Calculated properties

Q: What does PBE give for trigonal CdBeSeTe [P3m1, No. 156] (remark: without LO-TO splitting)?
A: The highest-frequency Γ mode without LO–TO splitting is 487 cm-1.

Task: estimate the PBEsol result for PdNiSi [Amm2].
Answer: volume 13 Å^3/atom

Task: estimate the PBE+D3(BJ) result for tetragonal Li₂CdSiS₄ [I4̄, No. 82] (-3% uniaxial strain along [001]).
Answer: volume 20 Å^3/atom

Task: estimate the r2SCAN result for Cd2GaTaAs4 [Pmm2].
Answer: formation energy -0.1 eV atom⁻¹

Q: What does HSEsol give for monoclinic WMo₃Se₄Te₄ [Pm, No. 6] (+2.25% biaxial strain in the (001) plane)?
A: The computed energy gap is 0.9 eV.

Task: estimate the PBEsol result for PtNiGeSi [Pmn21] (+2.25% biaxial strain in the (100) plane).
Answer: volume 14 Å^3/atom

Task: estimate the PBE result for hexagonal TaNb₃N₄ [P6̄m2, No. 187] (+1.5% biaxial strain in the (0001) plane) (remark: doubtful).
Answer: DOS within ~0.2 eV of EF 0.105 states/eV per atom

Q: What does PBEsol give for orthorhombic CuCoTiO₄ [Imma, No. 74] (-0.5% biaxial strain in the (001) plane)?
A: The cell parameter a is 5.771 Å, the lattice parameter b is 5.886 Å, the lattice parameter c is 8.093 Å, the calculated density is 5.663 g/cm³, the nearest-neighbor distance averaged over all atoms is 1.939 Å and the minimum first-shell distance around Ti is 1.970 Å.

Task: estimate the LDA result for tetragonal BaPbHf₂O₆ [P4/mmm, No. 123] (-2% biaxial strain in the (001) plane).
Answer: volume 13 Å^3/atom

Task: estimate the PBEsol result for monoclinic FeCl₂ [C2/m, No. 12] (+1.5% uniaxial strain along [010], other dimensions held) (remark: not the ground state; doubtful).
Answer: DOS within ~0.4 eV of EF 0.968 states/eV per atom

Q: What does PBEsol give for Li2GaBO4 [C2/m]?
A: The mean distance between the boron site and the 6 closest atoms is 2.224 Å.

Q: What does PBE+D3 give for tetragonal ZnIn₂S₄ [I4̄, No. 82]?
A: The formation energy is -0.8 eV atom⁻¹.